r²SCAN run on amorphous In-Zn oxide (In:Zn = 5:1), In atom (bonded to 6 O; 3.77 Å from the defect) (the higher in coupling of 2 such) at an O vacancy holding two H (charge 0; as two H on metals; the missing O was bonded to 2 In and 1 Zn; nearest metals Zn at 2.0 Å, In at 2.2 Å, In at 2.5 Å, Zn at 2.7 Å and In at 3.5 Å) (remark: such values missed their lab check, which had only other elements; a learned potential made the glass; includes a lasting rearrangement of the glass) finished: quadrupole coupling constant C_Q of ¹¹⁵In = 268 MHz, asymmetry parameter of the nuclear quadrupole interaction = 0.56
HSE06 run on zinc blende ZnS in F-43m, Au on the Zn site, ground-state structure at each charge state q (remark: not checked against measurements) finished: (0/-) level relative to the valence band maximum = 1.01 eV, pressure coefficient of ε(0/-1) − E_V = 1 meV/GPa, pressure coefficient of the (0/-1) transition level relative to the conduction band, as depth below the CBM = 62 meV/GPa; vs expt.: ZnS (phase not stated): defect level above the valence band 1200 meV (for Au, acceptor)
r2SCAN on HSE06 geometries run on wurtzite gallium nitride in P6_3mc, Cd on the Ga site complexed with the F interstitial, charge -1, spin 1/2, about C1 symmetry, nucleus: N with 4 Ga at 1.94 to 1.96 Å, 2.78 Å from the atom with the most spin (remark: in a test radical the isotropic part was over 25% off the all-electron value) finished: isotropic hyperfine parameter A_iso of ¹⁴N = 13.0 MHz, ¹⁴N anisotropic hyperfine constant b (A∥ = a + 2b) = 5.09 MHz
HSE06 on r2SCAN geometries run on amorphous gallium-zinc oxide (2:1 Ga:Zn), O atom (bonded to 2 Ga and 2 Zn; 3.68 Å from the defect) at an O vacancy holding two H (charge 0; as two H on metals; the missing O was bonded to 2 Ga and 2 Zn; nearest metals Ga at 2.2 Å, Ga at 2.4 Å, Zn at 2.5 Å, Zn at 2.6 Å and Ga at 3.6 Å) (remark: such values missed their lab check; a learned potential made the glass) finished: C_Q (e²qQ/h) of ¹⁷O = -2.36 MHz
r²SCAN run on amorphous indium-zinc oxide (1:2 In:Zn), Zn atom (bonded to 3 O and 1 H; to 4 O without the defect; 1.69 Å from the defect) at an O vacancy holding one H (charge -1; as H on metal; the missing O was bonded to 4 Zn; nearest metals Zn at 1.8 Å, Zn at 1.8 Å, Zn at 2.0 Å, Zn at 2.1 Å and Zn at 2.9 Å) (remark: such values missed their lab check; a learned potential made the glass; it may ionize in a larger cell; metals trap two of the electrons, and in HSE06 such forms are almost never as stable as charge +1) finished: ⁶⁷Zn quadrupole coupling C_Q (eQV_zz/h) = -15.6 MHz, asymmetry parameter of the nuclear quadrupole interaction = 0.72
r2SCAN ΔSCF on r2SCAN+rVV10 geometries run on bare GaAs(110) surface, surface Ga atom (bonded to 3 As, and to N of the adsorbate; 0.4 Å below the adsorbate-free surface's top heavy atom) beside intact adsorbed HNMe2, surface coverage 0.74 nm⁻² (remark: its lab check passed, but had no case like this) finished: Ga 2p3/2 CLS relative to the substrate component = 0.06 eV, Ga 2p3/2 CLS in the initial-state approximation, relative to the substrate peak = -0.25 eV, ΔBE_final(Ga 2p3/2) vs. substrate peak = 0.31 eV
LDA run on Co-doped wurtzite ZnO with Co on 16.7% of cation sites, 0 GPa, Zn40Co8O48 quasirandom supercell, single configuration (remark: not checked against measurements) finished: unit-cell parameter a = 3.180 Å, c-axis lattice parameter = 5.150 Å
HISS run on Si monovacancy near the interface between Si2N2O and Si(001), in Si, 9.0 Å from interface 2, site coordinated by 4 Si, E_F at the Si VBM, chemical potential referenced to Si (remark: one site in one model; a broken-symmetry spin state; not checked against measurements) finished: formation energy (q = 0) = 4.48 eV
harmonic transition-state theory on optB88-vdW//rev-vdW-DF2 run on reaction Hf(NH2)CpCl* → Hf(HCl)Cp(NH)* on Hf/N-terminated HfN(100) (remark: the same calculation in rev-vdW-DF2 missed its lab check on barriers; the path's real top is probably higher; probably too high; only an estimate, as no saddle converged) finished: log10 of the forward rate constant in s⁻¹ at 200 °C = -18.8, log10 of the forward rate constant in s⁻¹ at 300 °C = -13.1, log10 of the forward rate constant in s⁻¹ at 400 °C = -9.1
ωB97M-V//r2SCAN+rVV10 run on amorphous InGaZnO4 with a surface OH concentration of 6.9 per nm², reaction O-HfCl3* + H2O → O-HfCl2(OH)* + HCl (co-reactant's ligand exchange; following O-H* + HfCl4 → O-HfCl3* + HCl; the grafted Hf is bonded to one O and one OH of the surface), surface supercell of 1.16 nm² (remark: not checked against measurements; one patch of a glass that a learned potential made; other bonds change too; the reference surface relaxed to a lower form) finished: precursor-state adsorption energy before reaction (negative = bound) = -1.36 eV, energy of reaction between isolated reactants and isolated products = 0.18 eV, energy of reaction from isolated reactants to adsorbed products, before any product desorbs = -0.30 eV, desorption energy of the gas-phase product = 0.48 eV
HISS run on 4H-silicon carbide, vanadium on the Si site complexed with a Si vacancy defect, first defect on the hexagonal (h) and second on the cubic (k) Si site, net magnetic moment 1 μB when the charge is -2 and 0 μB when it is -3 (remark: the spin is unsure; a lower electronic state was found; may be a broken-symmetry spin state; such values missed their lab check) finished: PL FWHM (0 K, electron capture, initial charge -2) = 0.39 eV, 0 K emission peak width (FWHM) for capture of a VBM hole by the -3 charge state = 0.38 eV
DD-RSH-CAM run on 2H-tungsten disulfide in P6_3/mmc, C on the W site (remark: this charge state isn't settled) finished: d_NN(C–S) at q = -4 = 1.74 Å, off-centre displacement of the C atom at charge -4 = 1.19 Å
r²SCAN run on monoclinic zirconia in P2_1/c, Sn on the Zr site, total spin moment of 0 μB in the 0 charge state and 1 μB in the -1 charge state (remark: one charge is never the lowest (negative U); the host also self-traps holes; such barriers missed their lab check, and real ones can be far lower) finished: height of the crossing point above the initial-state minimum in the configuration coordinate diagram, hole capture at q = -1 = 1.81 eV
HSE06 run on La substituting for Pt in free-standing monolayer 1T-PtSe2 (remark: a charge is only barely stable; such values missed their lab check) finished: (+/0) level relative to the valence band maximum = 0.13 eV, (+/0) level's depth below the conduction band minimum = 1.85 eV, (+1/0) charge transition level relative to the vacuum level = -6.00 eV
rev-vdW-DF2 run on adsorbed cyclo-CH2CH2CH2CHCHCH on the (111) surface of platinum finished: Bader charge on the adsorbate (net) = 0.14 e, work function change upon adsorption at one adsorbate per 1.29 nm² = -0.94 eV, largest harmonic frequency of the adsorbed species = 2974 cm^-1
r²SCAN run on amorphous Ga2O3, O atom (bonded to 3 Ga; 3.85 Å from the defect) at interstitial H (charge +1; as a hydroxyl; nearest metals Ga at 2.4 Å, Ga at 2.4 Å, Ga at 2.6 Å, Ga at 2.7 Å and Ga at 3.4 Å) (remark: not checked against measurements; a learned potential made the glass; without the cell's charged background, about 0.2 eV higher per unit of positive charge; with the core hole its sign may differ) finished: initial-state oxygen 1s core-electron binding energy minus its mean value in the film without defects = 0.38 eV, O 1s BE shift (initial state only, same atom, defective minus pristine) = 0.01 eV
r²SCAN run on bixbyite indium oxide in Ia-3, La on the In site, In position of site symmetry C2, defect charge +2 finished: nearest-neighbor La–O distance (2 O atoms) = 2.31 Å, 3rd to 4th shortest La–O interatomic distance = 2.33 Å, lanthanum–oxygen separation for the 5th to 6th closest neighbouring oxygen atoms = 2.35 Å
RPBE ΔSCF on r2SCAN+rVV10 geometries run on bare RuAl(110) surface, surface Ru atom (bonded to 6 Al and 4 Ru, and to 2 C of the adsorbate; 0.1 Å above the adsorbate-free surface's top heavy atom; one of 2 alike) beside intact adsorbed Pt(MeCp)Me3, surface coverage 1.00 nm⁻² (remark: its lab check passed, but had no case like this; partly dissociated, with a bond stretched by over 18%; at best metastable, as a reacted form is lower) finished: Ru 3d5/2 CLS relative to the substrate component = 0.19 eV
binary-encounter-Bethe (BEB) theory on G0W0 levels//ωB97X-D3(BJ) run on gaseous GeCl(OMe), name: chloro(methoxo)germanium (remark: not checked against measurements) finished: 12 eV total electron ionisation (EI) cross-section = 0.362 Å², 15 eV total electron ionisation (EI) cross-section = 1.86 Å², 20 eV total electron ionisation (EI) cross-section = 4.55 Å², 30 eV total electron ionisation (EI) cross-section = 8.26 Å², 50 eV total electron ionisation (EI) cross-section = 11.2 Å², 70 eV total electron ionisation (EI) cross-section = 11.7 Å²
HSE06 on r2SCAN geometries run on InGaAs2, primary Ga recoil, CuAu-ordered ZB, knock-on atom with 4 As neighbours, 144-atom box at 0 K, near-[-1-1-1] recoil (≈3° off), 68° off the nearest bond, undeflected path passing 2.2 Å from the In atom 3.5 Å ahead, single 7.57 eV recoil run (remark: not checked against measurements) finished: stored energy of the relaxed damage = 4.89 eV
rev-vdW-DF2 run on solid Mo(C5H8N2)(CO)5 (C5H8N2 has SMILES Cn1[c-][n+](C)cc1), molecular crystal, space group Cc, 4 formula units per primitive cell, hypothetical packing copied from the Cr analogue (remark: this method missed its lab check on differences between like compounds; this functional's sublimation energies depend on the pseudopotentials) finished: static sublimation energy without vibrational contributions = 111.0 kJ/mol, heat of sublimation at 298 K = 105.5 kJ/mol, negative of the intermolecular contribution to the lattice energy (−U_inter) = 114.1 kJ/mol, molecular relaxation energy (gas-phase minimum minus isolated molecule at its crystal geometry) = -3.1 kJ/mol
transition-state theory on RPBE//r2SCAN+rVV10 run on α-cristobalite SiO2(101) with 4.9 single silanols per nm², reaction O-SiH2Me* + NH3 → O-SiHMe(NH2)* + H2 (co-reactant's ligand exchange; following O-H* + SiH3Me → O-SiH2Me* + H2; the grafted Si is bonded to one O of the surface), 1.63 nm² cell (remark: r2SCAN+rVV10 missed its lab check on barriers; a higher saddle may lie on the way) finished: lg(r/s⁻¹) per vacant site for reaction from the gas phase at 100 °C and 1 Torr = -13.9, lg(r/s⁻¹) per vacant site for reaction from the gas phase at 200 °C and 1 Torr = -10.9, lg(r/s⁻¹) per vacant site for reaction from the gas phase at 300 °C and 1 Torr = -9.0, lg(r/s⁻¹) per vacant site for reaction from the gas phase at 400 °C and 1 Torr = -7.6, log10 of the first-order rate constant in s⁻¹ for barrier crossing from the adsorbed state at 100 °C = -8.0, log10 of the first-order rate constant in s⁻¹ for barrier crossing from the adsorbed state at 200 °C = -4.1
DD-RSH-CAM run on rutile titanium dioxide, Re on the Ti site (remark: this charge state isn't settled) finished: d_NN(Re–O) at q = +3 = 1.83 Å, off-centre displacement of the Re atom at charge +3 = 0.01 Å, d_NN(Re–O) at q = +2 = 1.85 Å, off-centre displacement of the Re atom at charge +2 = 0.00 Å, d_NN(Re–O) at q = +1 = 1.91 Å, off-centre displacement of the Re atom at charge +1 = 0.00 Å
RPBE//r2SCAN+rVV10 run on hydroxylated monoclinic HfO2(-111), with 2.3 terminal OH and 2.3 bridging OH per nm², reaction OH* + EtOH → OEt* + H2O (surface group's replacement), simulation cell of area 1.31 nm² (remark: not checked against measurements) finished: energy of adsorption of the unreacted species (exothermic taken as negative) = -0.54 eV, E(separated products) − E(separated reactants) = 0.30 eV, reaction energy ΔE at the best site sampled, with reactants and products at infinite separation = 0.16 eV, E(adsorbed products before desorption) − E(separated reactants) = -0.07 eV, E_des of the gas-phase product = 0.36 eV